Simulation summary

Task: estimate the rev-vdW-DF2 result for H₂ on Mo(321) precovered with 1.8 ethylbenzene molecules per nm² (1.67 nm² cell, PhEt: ethylbenzene) (remark: it may split as it lands).
Answer: shortest H–Mo bond length between adsorbate and surface 1.88 angstrom and H–H bond length in the adsorbate 0.91 angstrom